Calculations on an O atom (bonded to 1 In and 2 Zn; 3.71 Å from the defect) at interstitial H (charge -1; as a hydroxyl; nearest metals Zn at 2.5 Å, Zn at 2.5 Å, Zn at 3.2 Å, Ga at 3.6 Å and In at 3.6 Å) in reduced-density amorphous InGaZnO₄ (ρ = 4.75 g cm⁻³) with HSE06 on r²SCAN geometries (remark: such values missed their lab check; a learned potential made the glass; metals trap two of the electrons, and in HSE06 such forms are almost never as stable as charge +1) yield a ¹⁷O quadrupolar coupling constant C_Q of 4.84 MHz.